First-principles data

Ia-3 In2O3 with 9.5×10²⁰ La atoms/cm³ occupying 3.12% of the In positions, periodic array of neutral dopants, site beside 6 O, at the undoped r2SCAN lattice, site symmetry 2
functional: r²SCAN
remark: not checked against measurements; another form is close in energy, and other methods may prefer it
linear lattice strain per dopant density: 4.04 Å³
calculated change in the band gap from the dopants' lattice strain alone: -0.066 eV

Ia-3 In2O3 with 9.5×10²⁰ Hf atoms/cm³ occupying 3.12% of the In positions, periodic array of neutral dopants, site beside 6 O, at the undoped r2SCAN lattice, site symmetry 2
functional: r²SCAN
remark: not checked against measurements; another form is close in energy, and other methods may prefer it
linear lattice strain per dopant density: 1.06 Å³
calculated change in the band gap from the dopants' lattice strain alone: -0.017 eV